TM run on InYPo2 [R-3m] finished: formation energy per atom = -0.73 eV/atom
r2SCAN run on La-Lu-Sc-Ga compound La2LuScGa4 [P4/mmm] finished: density of states within about 0.2 eV of the Fermi energy = 0.526 states/eV per atom
SevenNet-l3i5 (machine-learned potential) run on Hf3Sn3S2Se10 [Cm] (remark: doubtful: it includes the strain energy of another functional's geometry) finished: formation energy per atom = -0.85 eV/atom
r2SCAN run on Sr-Ca-Mg-Cu compound SrCaMg4Cu4 [P-1] (remark: doubtful: it includes the strain energy of another functional's geometry) finished: formation energy per atom = -0.07 eV/atom
rVV10 run on Ge3Bi2Te6 [R3m], at 2 GPa finished: density of states within about 0.4 eV of the Fermi energy = 0.256 states/eV per atom
SCAN run on La2RhPdB2N2 [P-4m2] finished: volume = 14.1 A^3/atom
BEEF-vdW run on La2NiPtO6 (lanthanum nickel platinum oxide) [P2_1/c], no spin (remark: doubtful: it includes the strain energy of another functional's geometry) finished: energy with respect to the ferromagnetically initialized state = 596.9 meV per Ni atom
MACE-MPA-0+D3(BJ) (machine-learned potential) run on BaBi2HfO6 (barium bismuth hafnium oxide) [R3] finished: second-order elastic constant C44 = 29.36 GPa, Poisson's ratio (Hill) = 0.441, polycrystalline longitudinal sound velocity = 3.825 km/s, transverse sound velocity vt of the polycrystalline aggregate = 1.244 km/s, Debye temperature ΘD from the average sound velocity = 165.7 K
PET-OMat-S (machine-learned potential) run on W-Fe-Ni compound WFe2Ni [P4/mmm], +0.8% biaxial strain in the (001) plane finished: volume = 11.8 A^3/atom
PBEsol run on RbMgAs [P4/nmm] finished: formation energy per atom = -0.66 eV/atom
rev-vdW-DF2 run on HfSn4S4Se6 [P3m1], -1% biaxial strain in the (0001) plane finished: median optical excitation energy = 3.873 eV, E_strain = 2.124 meV per atom, half-trace of the in-plane stress tensor (compression negative) = -1.346 GPa
RS-DDH run on Si2S3Se [P1], Cm order finished: computed band gap = 4.45 eV
BLYP run on CaMnIrGe2 (calcium manganese iridium germanide) [I-4m2] (remark: doubtful: it includes the strain energy of another functional's geometry) finished: formation energy per atom = -0.45 eV/atom
r2SCAN run on NaCrTe2 (sodium chromium telluride) [P-3m1] (remark: doubtful) finished: electron effective mass = 0.34 m₀
HSE06 run on Co2AlSi2 (cobalt aluminum silicide) [P-3m1], -2% biaxial strain in the (0001) plane finished: density of states within about 0.2 eV of the Fermi energy = 0.194 states/eV per atom
BEEF-vdW run on Ta-V-Pd compound Ta6V2Pd [Immm], +1% uniaxial strain along [010] finished: density of states within about 0.2 eV of the Fermi energy = 0.942 states/eV per atom, E_strain = 1.036 meV per atom, σ_uniaxial (tensile > 0) = 1.837 GPa
rev-vdW-DF2 run on ScSb3S2Se2Te2 [Cm] finished: reciprocal of the direction-averaged inverse hole effective mass = 0.263 m₀
GW (G0W0@r²SCAN) run on GaSF [P3m1], at 2 GPa finished: computed band gap = 5.51 eV
r2SCAN run on IrZn2Ge (iridium zinc germanide) [P6_3/mmc] finished: formation energy per atom = -0.28 eV/atom
optB88-vdW run on LaYFe2CGe2 [Cm] (remark: doubtful: it includes the strain energy of another functional's geometry) finished: formation energy per atom = -0.63 eV/atom
HSE06 run on La-Co-Ir compound LaCoIr [Imma] finished: computed band gap = 0.00 eV
PET-MAD-S 1.6 (machine-learned potential) run on Sr4Sn3Si (strontium tin silicide) [Pmm2] finished: volume = 33.1 A^3/atom
PBEsol run on Ta2Ir12AlGa [I4/mmm] finished: formation energy per atom = -0.47 eV/atom
rev-vdW-DF2 run on PdV2Se6 (palladium vanadium selenide) [C2/m] finished: volume = 19.7 A^3/atom
MACE-MPA-0 (machine-learned potential) run on NaBiS2 (sodium bismuth sulfide) [I4_1/amd], +1% uniaxial strain along [110], other dimensions held finished: E_strain = 0.700 meV per atom, σ_uniaxial (tensile > 0) = 0.926 GPa
PBEsol run on L10 TiRh, +3% uniaxial strain along [001], other dimensions held (remark: doubtful: the average over energy may be far from the value at the Fermi level itself, and can even change the other way) finished: density of states within about 0.2 eV of the Fermi energy = 1.241 states/eV per atom
LDA+U run on Zr4TiN5 [C2/m] finished: density of states within about 0.2 eV of the Fermi energy = 0.371 states/eV per atom
PBEsol run on VTi2Si3C6 [P3m1], at 4 GPa finished: volume = 11.1 A^3/atom
PBEsol run on In5Te6 (indium telluride) [C2/m], -3% biaxial strain in the (010) plane finished: volume = 28.9 A^3/atom
WC run on Ti-Au-In compound Ti3AuIn2 [P4/mmm], -1.5% biaxial strain in the (001) plane finished: density of states within about 0.2 eV of the Fermi energy = 0.982 states/eV per atom
PBEsol run on BaTiP2 (barium titanium phosphide) [R-3m] finished: Debye temperature ΘD from the average sound velocity = 346.5 K
rVV10 run on O [P41212], at 6 GPa finished: computed band gap = 0.00 eV